HISS + transition-state theory with r²SCAN prefactors run on an interstitial H2 molecule in amorphous In-Ga oxide (In:Ga = 2:1), mean over sites beside voids (remark: a learned potential made the glass; not checked against measurements) finished: log10 of the lowest-barrier hop's rate per second (charge 0, from H2 to one H on metal and a hydroxyl, at 100 °C) = 2.3, log10 of the lowest-barrier hop's rate per second (charge 0, from H2 to one H on metal and a hydroxyl, at 250 °C) = 5.2, log10 of the lowest-barrier hop's rate per second (charge 0, from H2 to one H on metal and a hydroxyl, at 400 °C) = 6.8
DD-PBE0 + transition-state theory with r²SCAN prefactors run on interstitial H2 in a-InGaZnO with In:Ga:Zn = 5:1:3, mean over sites beside voids (remark: a learned potential made the glass; not checked against measurements) finished: log10 of the lowest-barrier hop's rate per second (charge 0, H2 moves to another place, at 100 °C) = -4.1, log10 of the lowest-barrier hop's rate per second (charge 0, H2 moves to another place, at 250 °C) = 0.6, log10 of the lowest-barrier hop's rate per second (charge 0, H2 moves to another place, at 400 °C) = 3.3
HISS + transition-state theory with r²SCAN prefactors run on O vacancy holding one H in amorphous Ga-Zn oxide (Ga:Zn = 2:1), avg. over sites (remark: a learned potential made the glass; not checked against measurements) finished: log10 of the lowest-barrier hop's rate per second (charge +1, H moves among the metals, at 100 °C) = -13.9, log10 of the lowest-barrier hop's rate per second (charge +1, H moves among the metals, at 250 °C) = -6.1, log10 of the lowest-barrier hop's rate per second (charge +1, H moves among the metals, at 400 °C) = -1.8
HSE06 (relaxed in HSE06) + transition-state theory with r²SCAN prefactors run on hydrogen interstitial defect in a-In-Zn-O, In/Zn = 2/1, avg. over sites (remark: a learned potential made the glass; not checked against measurements; only 9 of 32 sites gave a value; in r2SCAN it would probably ionise first at most sites; a larger cell would probably lower r2SCAN's barrier at most sites) finished: log10 of the lowest-barrier hop's rate per second (charge -1, from H on metal to a hydroxyl, at 100 °C) = -1.9, log10 of the lowest-barrier hop's rate per second (charge -1, from H on metal to a hydroxyl, at 250 °C) = 2.5, log10 of the lowest-barrier hop's rate per second (charge -1, from H on metal to a hydroxyl, at 400 °C) = 5.1
HSE06 + transition-state theory with r²SCAN prefactors run on O vacancy holding two H in amorphous In-Ga-Zn oxide (In:Ga:Zn = 2:1:1), avg. over sites (remark: a learned potential made the glass; not checked against measurements) finished: log10 of the lowest-barrier hop's rate per second (charge 0, from two H on metals to one H on metal and a hydroxyl, at 100 °C) = 1.0, log10 of the lowest-barrier hop's rate per second (charge 0, from two H on metals to one H on metal and a hydroxyl, at 250 °C) = 4.4, log10 of the lowest-barrier hop's rate per second (charge 0, from two H on metals to one H on metal and a hydroxyl, at 400 °C) = 6.4
HSE06 (relaxed in HSE06) + transition-state theory with r²SCAN prefactors run on hydrogen interstitial defect in a-In-Zn-O, In/Zn = 1/3, avg. over sites (remark: a learned potential made the glass; not checked against measurements; only 7 of 28 sites gave a value; in r2SCAN it would probably ionise first at some sites; a larger cell would probably lower r2SCAN's barrier at most sites) finished: log10 of the lowest-barrier hop's rate per second (charge -1, from H on metal to a hydroxyl, at 100 °C) = 0.3, log10 of the lowest-barrier hop's rate per second (charge -1, from H on metal to a hydroxyl, at 250 °C) = 4.0, log10 of the lowest-barrier hop's rate per second (charge -1, from H on metal to a hydroxyl, at 400 °C) = 6.1
HISS + transition-state theory with r²SCAN prefactors run on H interstitial in amorphous InGaZnO4 (cooling rate 3 K/ps), avg. over sites (remark: a learned potential made the glass; not checked against measurements) finished: log10 of the lowest-barrier hop's rate per second (charge +1, the proton moves to another O, at 100 °C) = 4.3, log10 of the lowest-barrier hop's rate per second (charge +1, the proton moves to another O, at 250 °C) = 6.8, log10 of the lowest-barrier hop's rate per second (charge +1, the proton moves to another O, at 400 °C) = 8.0
r²SCAN + transition-state theory run on an interstitial H2 molecule in amorphous In-Ga-Zn oxide (In:Ga:Zn = 2:1:2), mean over sites beside voids (remark: a learned potential made the glass; not checked against measurements) finished: log10 of the lowest-barrier hop's rate per second (charge 0, from H2 to one H on metal and a hydroxyl, at 100 °C) = 7.6, log10 of the lowest-barrier hop's rate per second (charge 0, from H2 to one H on metal and a hydroxyl, at 250 °C) = 8.8, log10 of the lowest-barrier hop's rate per second (charge 0, from H2 to one H on metal and a hydroxyl, at 400 °C) = 9.5
HSE06 + transition-state theory with r²SCAN prefactors run on H_i in a-In-Ga-Zn-O (In:Ga:Zn = 2:1:3), avg. over sites (remark: a learned potential made the glass; not checked against measurements; only 10 of 28 sites gave a value; in r2SCAN it would probably ionise first at some sites; a larger cell would probably lower r2SCAN's barrier at most sites) finished: log10 of the lowest-barrier hop's rate per second (charge -1, from H on metal to a hydroxyl, at 100 °C) = 0.4, log10 of the lowest-barrier hop's rate per second (charge -1, from H on metal to a hydroxyl, at 250 °C) = 4.0, log10 of the lowest-barrier hop's rate per second (charge -1, from H on metal to a hydroxyl, at 400 °C) = 6.1
DD-PBE0 + transition-state theory with r²SCAN prefactors run on amorphous In2O3 containing one interstitial H2 molecule, mean over sites beside voids (remark: a learned potential made the glass; not checked against measurements) finished: log10 of the lowest-barrier hop's rate per second (charge 0, H2 moves to another place, at 100 °C) = 1.6, log10 of the lowest-barrier hop's rate per second (charge 0, H2 moves to another place, at 250 °C) = 4.8, log10 of the lowest-barrier hop's rate per second (charge 0, H2 moves to another place, at 400 °C) = 6.5
HSE06 (relaxed in HSE06) + transition-state theory with r²SCAN prefactors run on interstitial H in amorphous In-Ga-Zn oxide (In:Ga:Zn = 4:2:3), mean over sites (remark: a learned potential made the glass; not checked against measurements) finished: log10 of the lowest-barrier hop's rate per second (charge +1, the proton moves to another O, at 100 °C) = 5.1, log10 of the lowest-barrier hop's rate per second (charge +1, the proton moves to another O, at 250 °C) = 7.3, log10 of the lowest-barrier hop's rate per second (charge +1, the proton moves to another O, at 400 °C) = 8.6
HISS + transition-state theory with r²SCAN prefactors run on O vacancy filled by one H in amorphous In-Sn-Zn oxide, In:Sn:Zn atomic ratio 3:1:2, avg. over sites (remark: a learned potential made the glass; not checked against measurements; in r2SCAN it would probably ionise first at some sites) finished: log10 of the lowest-barrier hop's rate per second (charge +1, H moves among the metals, at 100 °C) = -8.5, log10 of the lowest-barrier hop's rate per second (charge +1, H moves among the metals, at 250 °C) = -2.3, log10 of the lowest-barrier hop's rate per second (charge +1, H moves among the metals, at 400 °C) = 1.1